Simulation summary

When Sc5AgS8 (F-43m) is calculated with B1WC, the theoretical bandgap is 2.4 eV.
We ran DFT-r2SCAN on Ba2IrNiO6 (Fm-3m) and found that its cell parameter a is 8.035 Å, its D<sub>calc</sub> is 7.957 g cm⁻³ and its avg. NN distance r<sub>NN</sub> is 2.138 Å.
We ran DFT-PBEsol on TaNb2Al9 (Fmmm) and found that its average volume per atom is 16 A^3/atom.
When N<sub>4</sub>NbTi<sub>2</sub>Zr (Pmm2, No. 25) is calculated with DFT-PBEsol, the elastic Debye temperature θ<sub>D</sub> is 718.0 K.